Simulation summary

MnCo3Ga2 [P-3m1], at 6 GPa | LDA | mean density of states in a window of roughly ±0.4 eV centred on EF 0.685 states/eV per atom | spin polarization ratio near the Fermi energy 39.58 % | highest spin magnetic moment among all atomic sites 2.654 Bohr magnetons
Au₃C₆KN₆Pd [P312] | PBEsol (remark: doubtful: a missing or small moment may come from starting with too little spin, or none) | mean density of states in a window of roughly ±0.4 eV centred on EF 0.329 states/eV per atom
Fe₂GeMnSi [Pmma] | HSE06 | mean density of states in a window of roughly ±0.4 eV centred on EF 0.364 states/eV per atom | spin polarization ratio near the Fermi energy -32.43 % | highest spin magnetic moment among all atomic sites 3.776 Bohr magnetons
Hf₂Se₁₀Sn₃ [C2/m], +1.5% biaxial strain in the (001) plane | rev-vdW-DF2 | mean density of states in a window of roughly ±0.4 eV centred on EF 0.333 states/eV per atom | strain energy 2.345 meV per atom | mean in-plane stress σ∥ (positive = tensile) 0.978 GPa
Nb2Ru2GeSi [Pmc21] | r2SCAN | mean density of states in a window of roughly ±0.4 eV centred on EF 0.624 states/eV per atom
W4Cr3ReSn4 [Amm2] | r2SCAN | mean density of states in a window of roughly ±0.4 eV centred on EF 0.465 states/eV per atom
Al₃Ir₃Ti₂ [R3̄m] | r2SCAN | mean density of states in a window of roughly ±0.4 eV centred on EF 0.418 states/eV per atom | G_Hill 115.0 GPa | Hill Young's modulus EH 287.3 GPa | elastic tensor component C11 375.1 GPa | elastic tensor component C12 101.6 GPa | elastic tensor component C13 96.44 GPa
Al₄MnPd₂ [R3̄m], spins alternating (0001) planes | HSE06 | mean density of states in a window of roughly ±0.4 eV centred on EF 0.233 states/eV per atom | highest spin magnetic moment among all atomic sites 3.920 Bohr magnetons
Co₇Cu₅ [P3m1] | r2SCAN | mean density of states in a window of roughly ±0.4 eV centred on EF 0.656 states/eV per atom | spin polarization ratio near the Fermi energy -57.98 % | highest spin magnetic moment among all atomic sites 1.915 Bohr magnetons
LaO₄W [C2/c], -1% biaxial strain in the (010) plane | r2SCAN | mean density of states in a window of roughly ±0.4 eV centred on EF 0.381 states/eV per atom | strain energy 1.899 meV per atom | mean in-plane stress σ∥ (positive = tensile) -2.269 GPa
HfFe2B2 [I4/mmm], +0.75% biaxial strain in the (001) plane | PBEsol | mean density of states in a window of roughly ±0.4 eV centred on EF 0.638 states/eV per atom | highest spin magnetic moment among all atomic sites 1.360 Bohr magnetons | magnetocrystalline anisotropy energy (MAE, easy axis positive) 0.076 meV per atom | MCA energy density (+ easy axis, − easy plane) 1.199 MJ/m³ | μ_orb of the most magnetic element 0.034 Bohr magnetons | strain energy 1.902 meV per atom
As₂Bi₃SbY₆ [C2/m], -3% uniaxial strain along [100] | PBEsol | mean density of states in a window of roughly ±0.4 eV centred on EF 0.182 states/eV per atom | strain energy 11.33 meV per atom | uniaxial stress σ (positive in tension) -4.343 GPa
Al₃CoTi₂ [P6₃/mmc] | optB86b-vdW+SOC | mean density of states in a window of roughly ±0.4 eV centred on EF 0.988 states/eV per atom | highest spin magnetic moment among all atomic sites 0.474 Bohr magnetons | maximum absolute m_orb over all atomic sites 0.021 Bohr magnetons
ordered PbGe₀.₂₅Si₁.₇₅ [P3m1] | LAK (remark: doubtful: the cell's symmetry or starting geometry may have kept it from a lower structure) | mean density of states in a window of roughly ±0.4 eV centred on EF 0.385 states/eV per atom
CrMo₂N₅W₂ [P3m1], P3m1 order with 4% unlike pairs | r2SCAN | mean density of states in a window of roughly ±0.4 eV centred on EF 0.635 states/eV per atom | energy difference ΔE with respect to the P3m1 arrangement having 9% dissimilar-atom pairs 10.62 meV per atom
Al₇CoCu₆ [P2/m], -0.75% biaxial strain in the (001) plane | r2SCAN (remark: doubtful: the k-mesh, or the interpolation on it, may be too coarse) | mean density of states in a window of roughly ±0.4 eV centred on EF 0.232 states/eV per atom
IrO₆RhSr [P3̄1c] | PBEsol | mean density of states in a window of roughly ±0.4 eV centred on EF 0.651 states/eV per atom | spin polarization ratio near the Fermi energy 10.53 % | highest spin magnetic moment among all atomic sites 0.552 Bohr magnetons | total energy with respect to the P312-ordered phase 0.019 meV per atom
InScSeTe₂ [R3̄m], R-3m order with 0% unlike pairs | GAM | mean density of states in a window of roughly ±0.4 eV centred on EF 0.226 states/eV per atom
Zr3Nb5Si8 [Pm] | PBEsol | mean density of states in a window of roughly ±0.4 eV centred on EF 0.493 states/eV per atom
H₂Mn [I4/mmm], at 5 GPa | r2SCAN (remark: not the ground state) | mean density of states in a window of roughly ±0.4 eV centred on EF 0.303 states/eV per atom | highest spin magnetic moment among all atomic sites 3.142 Bohr magnetons | μ_orb of the most magnetic element 0.006 Bohr magnetons
InO₃Ru [Pnma], on the lattice of YRuO3 | TM | mean density of states in a window of roughly ±0.4 eV centred on EF 0.463 states/eV per atom | spin polarization ratio near the Fermi energy -55.33 % | highest spin magnetic moment among all atomic sites 0.791 Bohr magnetons
Cu₇W₆ [R3̄m], +3% uniaxial strain along [1-100] | r2SCAN+SOC | mean density of states in a window of roughly ±0.4 eV centred on EF 0.630 states/eV per atom
V2Au3Zn [P4/mmm] | MGGAC | mean density of states in a window of roughly ±0.4 eV centred on EF 0.581 states/eV per atom | highest spin magnetic moment among all atomic sites 2.056 Bohr magnetons
LaLu5Ru4Ni2 [I4/mmm] | LDA (VWN) | mean density of states in a window of roughly ±0.4 eV centred on EF 0.521 states/eV per atom
TiCr2AlC2 [P63/mmc] | r2SCAN | mean density of states in a window of roughly ±0.4 eV centred on EF 0.471 states/eV per atom | spin polarization ratio near the Fermi energy 40.20 % | G_Hill 117.1 GPa | Hill Young's modulus EH 280.9 GPa | elastic tensor component C11 310.5 GPa | elastic tensor component C12 75.28 GPa; vs observed: shear modulus = 133 GPa (ceramic), Young's modulus = 315 GPa (ceramic)
GaPtV [Cmcm], -3% uniaxial strain along [010] | r2SCAN | mean density of states in a window of roughly ±0.4 eV centred on EF 0.621 states/eV per atom | highest spin magnetic moment among all atomic sites 1.764 Bohr magnetons
ordered Zr₀.₅Ti₀.₅Co [P4/mmm], P4/mmm order with 67% unlike pairs | r2SCAN | mean density of states in a window of roughly ±0.4 eV centred on EF 0.618 states/eV per atom | spin polarization ratio near the Fermi energy 57.06 % | highest spin magnetic moment among all atomic sites 1.440 Bohr magnetons | total energy with respect to the Fm3̄m-ordered phase 2.863 meV per atom
TaNbSe5 [C2/m] | SCAN | mean density of states in a window of roughly ±0.4 eV centred on EF 0.550 states/eV per atom
Rh₁₂SbV₃ [Im3̄m] | optB86b-vdW | mean density of states in a window of roughly ±0.4 eV centred on EF 0.798 states/eV per atom
Pb3MgHg2Te6 [Cmmm], at 8 GPa | HSE06 | mean density of states in a window of roughly ±0.4 eV centred on EF 0.211 states/eV per atom
CdPb₂SnTe₄ [Cmme] | BEEF-vdW | mean density of states in a window of roughly ±0.4 eV centred on EF 0.118 states/eV per atom
NiPtTa [C2/m], at 1.5 GPa | r2SCAN (remark: doubtful: the average over energy may be far from the value at the Fermi level itself, and can even change the other way) | mean density of states in a window of roughly ±0.4 eV centred on EF 0.407 states/eV per atom